trigonal BaYb2Sb2 in P-3m1 was studied in r2SCAN+rVV10, where its average Ba Bader charge equals 1.32 e, its average Yb Bader charge equals 1.30 e and its average Sb Bader charge equals -1.96 e.
Th5Sc3 in P4/mmm was studied in DFT (r2SCAN), where its nearest-neighbour bond length d(Th–Sc) equals 3.40 Å.
monoclinic K3Zn2IrO6 in C2/m was studied in DFT (r2SCAN), where its formation enthalpy equals -1.40 eV per atom.
Tl2PmDyS4 in P2/m was studied in r2SCAN+rVV10, where its out-of-plane hole effective mass (⊥ ab) equals 0.21 mₑ, its hole effective mass along b equals 0.55 mₑ and its a-axis hole mass mh,a equals 0.55 mₑ.
Within DFT (r2SCAN), monoclinic Hf8Rh2O in C2/m is found to have a DOS at the Fermi level of 0.82 per eV per atom.
Within DFT (r2SCAN), trigonal Ba3In2Ga2Ge4 in P-3m1 is found to have a Ge 4p partial density of states at the Fermi level per eV per Ge atom of 0.14.
Within DFT (r2SCAN), orthorhombic Ti2PtN in Cmcm is found to have a R at λ = 450 nm of 53 %, a R at λ = 550 nm of 56 %, a R at λ = 633 nm of 54 % and a R at λ = 650 nm of 55 %.
monoclinic AuSc6Se3S2 in C2/m was studied in DFT (r2SCAN), where its unscreened free-electron (Drude) plasma energy equals 2.39 eV, its minimum unscreened ħω_p over polarizations equals 2.10 eV, its first (lowest) plasmon energy equals 3.09 eV, its spectral width of the transmission window above the plasmon equals 0.00 eV, its −ε1/ε2 at 633 nm equals 0.52 and its solar absorptance αs (opaque) equals 46 %.
monoclinic RbPb2NpBr8 in P2/m was studied in r2SCAN+U, where its Rb-site Vzz equals 1.32 ×10²¹ V/m², its ηQ(Rb) equals 0.63, its Rb quadrupolar coupling constant CQ (absolute value) equals 4.26 MHz, its position of the highest-frequency peak in the rubidium NQR spectrum equals 2.26 MHz, its Pb-site Vzz equals -8.31 ×10²¹ V/m² and its ηQ(Pb) equals 0.77.
Within DFT (r2SCAN), Na2RuF6 in P42/mnm is found to have a maximum spin moment within an atomic sphere of 1.17 μB and an energy difference E_non-AM − EAM between the most stable non-altermagnetic and altermagnetic orders of -0.4 meV per magnetic atom.
Within r2SCAN+U, W5O11(PO4)2 in P21 is found to have a net spin magnetic moment including spin–orbit interaction of 0.04 μB per formula unit.
Within DFT (r2SCAN), orthorhombic V3Ru3Pt2 in Pmmm is found to have a shear modulus of 143 GPa, a Young's modulus of 362 GPa, a Poisson ratio (ν) of 0.26, a crystallographic density Dx of 12.7 g cm⁻³, a modulus of hydrostatic compression of 255 GPa and a universal anisotropy of 0.49.
Within r2SCAN+U, monoclinic TlCeCr2O8 in C2/m is found to have a magnetic moment on the cerium atom of 0.95 μB.
monoclinic MgNiAu2O6 in C2/c was studied in r2SCAN+U, where its total magnetic moment per atom equals 0.00 μB/atom.
Within DFT (r2SCAN), orthorhombic Sc6Au5In in Immm is found to have a nearest-neighbour bond length d(Sc–Au) of 2.86 Å and a nearest-neighbour bond length d(Sc–In) of 3.01 Å.
Within DFT (r2SCAN), orthorhombic HoReB4 in Pbam is found to have a ⟨ε2^inter⟩ (800–2500 nm) of 20.